First-principles data

crystal	system	method	result
intermediate of the gas-phase silylation IrCp(CO)2 + SiH4 → Ir(SiH3)(CO)2 + CpH	singlet, with only the breaking Ir–C and forming Ir–Si bonds present among the reacting bonds	ωB97X-D3(BJ)	H–C separation for the bond created by the reaction 2.61 Å; H-C Mayer bond order (bond formed by the reaction) 0.00
transition state for the protolysis reaction Al(CH₃)₃ + CH₃CH(CH₃)OH → Al(CH₃CH(CH₃)O)(CH₃)₂ + CH₄ in the gas phase	along the singlet reaction coordinate	ωB97X-D3(BJ)	r_H–C (forming bond) 1.48 Å; Mayer's bond order for the nascent hydrogen-carbon bond 0.39